First-principles data

Formula & System & Method & Remark & (+2/+1) charge transition level above the Si VBM [eV] \\
\hline
O vacancy near the interface of HfO$_2$/SiO$_2$ on Si(110) & 1.9 Å into the amorphous SiO2 from interface 1, the upper (110) face of Si against SiO2, at a site bonded to 2 Si & HISS & one site in one model; a metastable level in HSE06; a nearby site is lower; a lower state of another sort isn't counted; the defect moves or rebonds away from this site; not converged with the cell's size; the same calculation in HSE06 missed its lab check & 0.66 \\